{"formula": "CuAu-I Ga₀.₅Al₀.₅As", "case": "Re substituting for Al, atomically ordered alloy", "xc": "DD-RSH-CAM", "distance from the Re atom to its nearest neighbour, As (charge +2) [Å]": 2.40, "displacement of the Re atom from the lattice site (charge +2) [Å]": 0.04, "distance from the Re atom to its nearest neighbour, As (charge +1) [Å]": 2.39, "displacement of the Re atom from the lattice site (charge +1) [Å]": 0.03, "distance from the Re atom to its nearest neighbour, As (charge 0) [Å]": 2.39, "displacement of the Re atom from the lattice site (charge 0) [Å]": 0.02}
{"formula": "F_O in amorphous In-Zn oxide (In:Zn = 1:2)", "case": "at an O site with original bond lengths of 1.92, 1.99 and 2.06 Å (Zn–O) and 2.28 Å (In–O)", "xc": "HSE06 hybrid DFT", "remark": "a learned potential made the glass; not checked against measurements; one site in one model; includes a lasting rearrangement of the glass", "Fermi level, counted upwards from the conduction band minimum, at which the ion takes two electrons and parts into a neutral O vacancy and a distant ion (charge +1) [eV]": 0.89}
{"formula": "single Pt adatom on a freestanding 1T-PtS₂ monolayer", "xc": "HSE06 hybrid DFT", "most stable charge with Fermi level in mid gap [e]": 0.00, "highest stable charge [e]": 1, "lowest stable charge [e]": -1}
{"formula": "amorphous oxide with a metal composition of In:Ga:Zn = 3:2:1", "case": "O atom (of a hydroxyl; neighbours Zn at 2.03 Å (which has 4 O), In at 2.23 Å (5 O), In at 2.24 Å (6 O); H at 0.969 Å; 0.97 Å from the defect) at interstitial H (charge +1; as a hydroxyl; nearest metals Zn at 2.3 Å, In at 2.4 Å, In at 2.6 Å, In at 2.7 Å and In at 3.5 Å)", "xc": "r2SCAN with a full core hole", "remark": "such values missed their lab check; a learned potential made the glass", "shift of the onset of the O K-edge absorption (relative to the same atom without the defect) [eV]": 2.16, "shift of the centroid of the O K-edge absorption (relative to the same atom without the defect) [eV]": 0.82}
{"formula": "Pca2_1 Hf₀.₅Zr₀.₅O₂:(Gd,Si) with 6.25% Gd and 3.12% Si on the cation sublattice and 1.56% charge-compensating V_O on the O sublattice", "case": "stress-free, Zr₁₅Hf₁₄Gd₂SiO₆₃ SQS supercell, one configuration", "xc": "HSE06 hybrid DFT", "remark": "not checked against measurements", "Hill bulk modulus [GPa]": 192, "Hill shear modulus [GPa]": 93}
{"formula": "a-In-Ga-O (cation ratio In:Ga = 1:5)", "case": "In atom (neighbours O at 2.06, 2.08, 2.15, 2.18 and 2.23 Å; nearest metal Ga at 3.06 Å; 2.29 Å from the defect) at an O vacancy (charge +2; the missing O was bonded to 1 In and 2 Ga; nearest metals Ga at 2.1 Å, In at 2.3 Å, Ga at 3.1 Å, Ga at 3.5 Å and In at 3.6 Å)", "xc": "LAK ΔSCF on r2SCAN geometries", "remark": "not checked against measurements; a learned potential made the glass; without the cell's charged background, about 0.2 eV higher per unit of positive charge", "core-level In 3d binding-energy shift (relative to its element's mean in the defect-free film) [eV]": 0.64}
{"formula": "pentamolybdenum trisilicide", "sg": "I4/mcm", "case": "W₅Si₃ prototype, [001] tensile loading, all other stresses zero", "xc": "r2SCAN meta-GGA", "remark": "past the first instability in r2SCAN", "true tensile stress (at 25% tensile strain) [GPa]": 28.3, "true tensile stress (at 27.5% tensile strain) [GPa]": 28.7, "true tensile stress (at 30% tensile strain) [GPa]": 28.9, "true tensile stress (at 32.5% tensile strain) [GPa]": 29.3, "true tensile stress (at 35% tensile strain) [GPa]": 29.5, "true tensile stress (at 37.5% tensile strain) [GPa]": 29.6}
{"formula": "indium interstitial close to the amorphous HfO₂/amorphous In₃GaZn₂O₈ interface", "case": "d = 0.7 Å from interface 1 into the a-In₃GaZn₂O₈, bonded to 5 O (charge +3), bonded to 1 Hf, 3 O and 1 Zn (charge +1)", "xc": "r2SCAN meta-GGA", "remark": "one site in one model; a metastable level in HSE06; the glass itself may hold the carrier; the same calculation in HSE06 missed its lab check", "transition level above valence band of amorphous In3GaZn2O8 (+2/+1) [eV]": 1.02}
{"formula": "pristine Pd(111)", "case": "Cl atom (in Cl3Si; bonded to Si, and to Pd of the surface) of reacted Si2Cl6 (split into Cl3Si (on Pd), 2 × Cl (on Pd) and ClSi (on Pd)), θ = 0.95 nm⁻²", "xc": "RPBE ΔSCF on r2SCAN+rVV10 geometries", "remark": "its lab check passed, but had no case like this; other products may be lower", "core-level Cl 2p3/2 binding energy (from the Fermi level, calibrated to one measured line) [eV]": 198.23}
{"formula": "oxygen interstitial in an amorphous Ta₂O₅ capacitor stack with TiN(001) electrodes and 5.2 additional O atoms per nm²", "case": "interface 1, 8.7 Å from the electrode's outermost plane, within the amorphous Ta₂O₅, 8.6×10¹³ per cm²", "xc": "r2SCAN meta-GGA", "remark": "one site in one model; includes a wider rearrangement of the stack; a lone defect's would differ; only one void was searched; not checked against measurements", "formation energy at the electrode's Fermi level (against O2 molecules) [eV]": -2.85}
{"formula": "initially clean Al(100) with 0.8 F atoms added per nm²", "case": "recoil ejection of AlF from the surface, single trajectory, E_recoil = 3.124 eV, whole-group kick of AlF (shared ligands counted) outward along the surface normal, 8 Al-Al + 1 F-Al anchoring bonds, Al depth 1.16 Å below the highest atom, 1.27 nm² cell at 0 K", "xc": "r2SCAN molecular dynamics", "rise of the AlF (at 161.05 fs) [Å]": 3.53}
{"formula": "a-ZrO₂ on a-Al₂O₃", "case": "O atom (bonded to 3 Zr at 2.07 to 2.19 Å; 1.6 Å from the defect's centre; 2.6 Å into the amorphous ZrO2 from the interface) at an O vacancy (charge +2; 4.1 Å into the amorphous ZrO2 from the interface) in a stack", "xc": "HSE06 ΔSCF", "remark": "atoms' shifts narrowly missed their lab check; one small model of the interface; includes a wider rearrangement of the stack", "core-level O 1s binding-energy shift (relative to the mean line inside the amorphous ZrO2 without the defect) [eV]": 0.63}
{"formula": "pyridine adsorbed on GaN(10-10), with one F on each top Ga and one H on each top N", "case": "adsorbed as the whole molecule, 1.01 per square nanometre", "xc": "rev-vdW-DF2//r2SCAN+rVV10", "remark": "not checked against measurements", "adsorption energy (negative if bound) [eV]": -0.68}
{"formula": "amorphous In-Zn oxide (In:Zn = 1:5)", "case": "O atom (neighbours Zn at 1.95 Å (which has 4 O), Zn at 1.95 Å (4 O), Zn at 2.03 Å (5 O), Zn at 2.29 Å (4 O); 3.33 Å from the defect) at an O vacancy holding one H (charge +1; as H on metal; the missing O was bonded to 1 In and 3 Zn; nearest metals Zn at 2.1 Å, Zn at 2.2 Å, Zn at 2.4 Å, In at 2.4 Å and Zn at 3.1 Å)", "xc": "r2SCAN ΔSCF", "remark": "not checked against measurements; a learned potential made the glass; without the cell's charged background, about 0.2 eV higher per unit of positive charge", "core-level O 1s binding-energy shift (relative to its element's mean in the defect-free film) [eV]": 0.05}
{"formula": "Mg_3/m-HfO₂(-111) (clean surface)", "case": "no reaction with the surface", "xc": "rev-vdW-DF2", "remark": "the same calculation in r2SCAN+rVV10 missed its lab check", "energy of the heaped or upright form less the flat-lying form [eV]": 0.51}
{"formula": "a-In-Ga-O (cation ratio In:Ga = 1:2)", "case": "O atom (bonded to 1 In and 2 Ga; 3.64 Å from the defect) at interstitial H (charge +1; as a hydroxyl; nearest metals Ga at 2.4 Å, In at 2.6 Å, In at 2.7 Å, In at 3.0 Å and Ga at 3.1 Å)", "xc": "HSE06 on r2SCAN geometries", "remark": "such values missed their lab check; a learned potential made the glass", "quadrupole coupling C_Q of ¹⁷O [MHz]": 5.02}
{"formula": "F-terminated m-HfO₂(-111) (18.3 F nm⁻²)", "case": "reaction Hf* + 4 F* + DME(g) → Hf vacancy + HfF4(DME)(g) (DME = 1,2-dimethoxyethane) at a top Hf atom (originally bonded to 6 F; already out on the surface, 6.3 Å from its lattice site), rebuilt surface structure, A_cell = 1.31 nm²", "xc": "RPBE//r2SCAN+rVV10", "remark": "not checked against measurements; the surface has many rebuilt forms, and lower ones may exist; the surface is metastable, as it has a lower form", "overall reaction energy per atom removed [eV]": 0.41}
{"formula": "single ruthenium adatom on one pseudomorphic layer of Ru on Pt(111)", "xc": "transition-state theory on PBEsol", "remark": "not checked against measurements; the added element's arrangement is assumed", "rate per path of hopping in the easiest direction (25 °C) [s⁻¹]": 51, "rate per path of hopping in the easiest direction (100 °C) [s⁻¹]": 7600, "rate per path of hopping in the easiest direction (250 °C) [s⁻¹]": 2.3e+06, "rate per path of hopping in the easiest direction (400 °C) [s⁻¹]": 5.4e+07}
{"formula": "scandium trialuminide", "sg": "Pm-3m", "case": "Ru randomly substituted for Al, 16% of Al sites, equivalent to 12.0 per 100 total lattice sites, no thermal vibrations, isotropic average", "xc": "LDA + Kubo-Greenwood on PBEsol geometries", "residual resistivity [μΩ cm]": 130, "residual resistivity per defect concentration [μΩ cm per % of sites]": 11}
{"formula": "copper", "sg": "Fm-3m", "case": "Zr randomly substituted for Cu, 12.0 for every 100 atomic sites of the perfect crystal", "xc": "DFT (PBEsol)", "root-mean-square displacement of the atoms from their lattice sites [Å]": 0.25, "largest principal strain against the perfect crystal at equal volume (in any cell, uncertain by up to 2 points) [%]": 1.9}
{"formula": "clean β-Ga₂O₃(010) surface", "case": "Cl atom (in Cl4Ta; bonded to Ta, and to Ga of the surface; Cl-Ta 2.71 Å, Cl-surface Ga 2.26 Å) of reacted TaCl5 (split into Cl4Ta (on Ga and O) and Cl (on Ga)), θ = 0.73 nm⁻²", "xc": "PBEsol ΔSCF on r2SCAN+rVV10 geometries", "remark": "its lab check passed, but had no case like this; the surface is metastable, as it has a lower form; other products may be lower", "core-level Cl 2p3/2 binding energy (from the vacuum level of the adsorbate-free surface, calibrated to one measured line) [eV]": 204.92}
{"formula": "CH₃CHCHC on a tetragonal MoSi₂(110) surface terminated by both Mo and Si atoms", "xc": "rev-vdW-DF2", "net Bader charge on the adsorbate [e]": -1.68, "work function change on adsorption (one adsorbate per 1.25 nm²) [eV]": -0.24, "highest harmonic wavenumber of the adsorbate [cm-1]": 3016}
{"formula": "ruthenium", "sg": "P6₃/mmc", "case": "(0001) cleavage through a layer of substitutional Pd on Ru sites, palladium sheet concentration 3.95/nm², equivalent to 1 in every 4 primitive planar cells, neutral supercell, split at an interlayer distance of 2.13 Å", "xc": "r2SCAN+rVV10 on r2SCAN geometries", "remark": "not checked against measurements", "change in the rigid work of separation per Pd atom (from the pure crystal's) [eV]": -0.97, "peak traction (in rigid separation, estimated at r2SCAN's peak opening) [GPa]": 38.7, "relative change in the peak traction (from the pure crystal's, estimated at r2SCAN's peak opening) [%]": -8.0}
{"formula": "V_SiH_4 complex near the SiO₂/Si(001) interface (model 2)", "case": "2.7 Å from interface 1 on the Si side", "xc": "r2SCAN meta-GGA", "remark": "one site in one model; this method missed its lab check", "Si-H bond length (charge state 0) [Å]": 1.491, "harmonic Si-H stretch wavenumber (charge state 0) [cm-1]": 2181, "anharmonic Si-H stretch wavenumber (charge state 0) [cm-1]": 2113, "harmonic Si-D stretch wavenumber (charge state 0) [cm-1]": 1569, "anharmonic Si-D stretch wavenumber (charge state 0) [cm-1]": 1534}
{"formula": "gaseous TeOF4", "case": "name: tetrafluorooxotellurium", "xc": "binary-encounter-Bethe (BEB) theory on G0W0 levels//ωB97X-D3(BJ)", "remark": "this method missed its lab check", "peak total electron-impact ionization cross section [Å²]": 9.31}
{"formula": "a-Ga-Zn-O (cation ratio Ga:Zn = 5:1)", "case": "Ga atom (bonded to 4 O; 3.62 Å from the defect) at interstitial H (charge -1; as H on metal; nearest metals Ga at 1.6 Å, Ga at 2.7 Å, Ga at 3.2 Å, Ga at 3.2 Å and Zn at 3.4 Å)", "xc": "r2SCAN meta-GGA", "remark": "such values missed their lab check; a learned potential made the glass; usually not the lowest form at this charge; includes a lasting rearrangement of the glass", "quadrupole coupling C_Q of ⁷¹Ga [MHz]": 19.0, "field-gradient asymmetry η": 0.41}
{"formula": "amorphous In-Ga-Zn oxide (In:Ga:Zn = 3:1:2)", "case": "O atom (bonded to 2 In and 1 Zn; 3.45 Å from the defect) at an O vacancy (charge +2; the missing O was bonded to 2 In, 1 Ga and 1 Zn; nearest metals In at 2.0 Å, Ga at 2.1 Å, In at 2.6 Å, Zn at 2.8 Å and Zn at 3.2 Å)", "xc": "r2SCAN meta-GGA", "remark": "such values missed their lab check; a learned potential made the glass; includes a lasting rearrangement of the glass", "quadrupole coupling C_Q of ¹⁷O [MHz]": 5.15, "field-gradient asymmetry η": 0.82}
{"formula": "otherwise clean InP(111)A (2×2)", "case": "reaction C2H5* → H* + C2H4(g) (β-hydride elimination; the group's β H atom goes to a surface P atom that is bonded to its site) at two bonded surface atoms (In-C2H5 and bare P), 1.80 nm² slab cell", "xc": "rev-vdW-DF2//r2SCAN+rVV10", "remark": "not checked against measurements", "desorption energy of the gaseous product [eV]": 0.06}
{"formula": "a shorted capacitor of polar (Pca21) Hf0.5Zr0.5O2 (001) between N-ended TiN(111) electrodes", "case": "10 cation planes thick, ordered alloy, rock-salt TiN strained to fit the film, abrupt single-domain model, polarization counted from cubic fluorite", "xc": "r2SCAN+rVV10", "remark": "not checked against measurements; an electrode reconstructed", "out-of-plane electric field in the film (negative if it opposes the polarization) [MV/cm]": 7.4}
{"formula": "ordered In₀.₂₅Al₀.₇₅As", "sg": "P-43m", "case": "W substituting for In, atomically ordered alloy", "xc": "r2SCAN with HSE06 band edges", "zero phonon line (hole capture at charge 0) [eV]": 1.38, "relaxation energy (hole capture at charge 0) [eV]": 0.18, "mean phonon energy (hole capture at charge 0) [meV]": 29, "lower bound on the Huang Rhys factor (hole capture at charge 0)": 6.2, "classical barrier to nonradiative capture (hole capture at charge 0) [eV]": 2.02, "emission width at 300 K (hole capture at charge 0) [eV]": 0.24}
{"formula": "tantalum nitride", "sg": "P-6m2", "case": "Pt substituting for Ta", "xc": "optB86b-vdW on r2SCAN geometries", "remark": "not checked against measurements", "solution energy (against bulk Pt and bulk Ta) [eV]": 4.66}
{"formula": "amorphous In-Zn oxide (In:Zn = 1:3)", "case": "Zn atom (neighbours O at 1.85, 1.90 and 1.94 Å; nearest metal Zn at 2.73 Å; 2.59 Å from the defect) at an O vacancy (charge +2; the missing O was bonded to 1 In and 3 Zn; nearest metals Zn at 2.3 Å, In at 2.3 Å, Zn at 2.6 Å, Zn at 2.7 Å and Zn at 2.7 Å)", "xc": "HSE06 on r2SCAN geometries", "remark": "such values missed their lab check; a learned potential made the glass", "quadrupole coupling C_Q of ⁶⁷Zn [MHz]": 51.9, "field-gradient asymmetry η": 0.55}